Calculated properties

formula & space group & case & theory & remark & result \\
\hline
X2-Y$_{2}$SiO$_{5}$(20-1) & C2/c, monoclinic & - & r²SCAN+rVV10 & - & surface energy 1.23 J/m² \\
Ba$_{2}$PdIn$_{3}$ & Cm, monoclinic & - & isotropic Eliashberg theory in r²SCAN & - & superconducting temperature by isotropic Eliashberg theory 0.0 K \\
V$_{3}$Zn & Cmmm, orthorhombic & - & r2SCAN meta-GGA & - & root-mean-square Fermi velocity 3.55 10⁵ m/s; plasma frequency along a 5.37 eV; plasma frequency along b 5.01 eV; plasma frequency along c 3.33 eV \\
Ca$_{3}$Sn$_{2}$O$_{7}$ & Cmc2$_{1}$, orthorhombic & - & HSE06, on the structure from r²SCANh & - & electronic permittivity in HSE06 3.55 \\
YAsTe & Pnma, orthorhombic & - & Boltzmann equation in r²SCAN+rVV10 & - & share of the lattice thermal conductivity that is tunnelling between modes at 300 K by the Boltzmann equation in r2SCAN 2.25 %; ratio of the lattice thermal conductivity in r2SCAN with dispersion forces at 300 K in the best direction to that in the worst 1.71; lattice thermal conductivity in r2SCAN with dispersion forces at 300 K in the worst direction 4.22 W/(m K); mean width of the phonons, as a share of their frequency, in r2SCAN with dispersion forces at 300 K 0.7 %; mean lattice thermal conductivity at 300 K by the Boltzmann equation in r2SCAN 5.59 W/(m K) \\
Ge$_{3}$Te$_{4}$ & Fd-3m, cubic & - & r²SCAN+rVV10 & - & bulk modulus 49 GPa \\
Al11O15N & P1 & - & Boltzmann equation in r²SCAN & - & share of the lattice thermal conductivity that is tunnelling between modes at 300 K by the Boltzmann equation in r2SCAN 2.64 %; ratio of the best direction's lattice thermal conductivity to the worst's at 300 K by the Boltzmann equation in r2SCAN 1.16; lattice thermal conductivity in r2SCAN at 300 K in the worst direction 26.1 W/(m K); mean width of the phonons, as a share of their frequency, at 300 K by the Boltzmann equation in r2SCAN 0.72 %; mean lattice thermal conductivity at 300 K by the Boltzmann equation in r2SCAN 28.48 W/(m K) \\
Hf6Al7 & R-3m & - & a learned potential, harmonic, on a structure that the potential relaxed and DFT didn't & - & lowest optical phonon at Γ (negative if imaginary) by a learned potential 83 cm⁻¹; highest phonon at Γ without the LO shift by a learned potential 448 cm⁻¹; lowest phonon among the waves that double the cell (negative if imaginary) by a learned potential 49 cm⁻¹; most imaginary phonon (negative, or 0 if there is none) by a learned potential 0 cm⁻¹; top of the phonon spectrum by a learned potential 449 cm⁻¹; mean phonon frequency by a learned potential 200 cm⁻¹ \\
HgSe & F-43m & temperature: 300 & Boltzmann equation in PET-MAD, on a structure that the potential relaxed and DFT didn't & - & mean width of the phonons, as a share of their frequency, at 300 K by the Boltzmann equation in a learned potential 14.53 % \\
TaVO4 & I41md & temperature: 300 & HSE06 hybrid DFT & without scattering by spins & lattice thermal conductivity in its best direction at 300 K by the Boltzmann equation in HSE06 12.73 W/(m K); mean lattice thermal conductivity with one isotope of each element at 300 K by the Boltzmann equation in HSE06 12.57 W/(m K); lattice thermal conductivity along a at 300 K by the Boltzmann equation in HSE06 12.73 W/(m K); lattice thermal conductivity along b at 300 K by the Boltzmann equation in HSE06 12.73 W/(m K); lattice thermal conductivity along c at 300 K by the Boltzmann equation in HSE06 12.23 W/(m K) \\
AuGeTe & Pca2$_{1}$, orthorhombic & - & r²SCAN+rVV10 & - & volume 23.2 Å³ per atom \\
Nb$_{2}$Co$_{3}$Si Laves phase & - & - & r2SCAN meta-GGA & - & bulk modulus 211 GPa \\